DFT results

compound; case; expt.; theory; remark; result
sphalerite zinc selenide; substitutional arsenic impurity at the selenium site, spin-polarized, total moment 1 μB at charge state 0 and 0 μB at charge state -1; ZnSe (F-43m): defect level above the valence band 0.7 eV (for As, acceptor, Se site), defect level above the valence band 110 meV (for As, acceptor, approximate value); DD-r2SCAN; -; "(0/−) CTL above the VBM 0.71 eV; (0/−) CTL below the CBM 2.09 eV"
Ge dangling bond (backed by two Ge and one Si) with added OH near the interface of SiO2 on relaxed Si0.25Ge0.75(001); at a depth of 0.5 Å in the Si0.25Ge0.75 from interface 2; -; r2SCAN; "one site in one model; shallow levels aren't counted; a lower structure may be missing"; charge state with the lowest formation energy at every Fermi level in the Si0.25Ge0.75 gap 0.00 e